DFT results

[rVV10] TiSnPtSe6 in P312, sheet, 2 layers: calculated band gap = 0.34 eV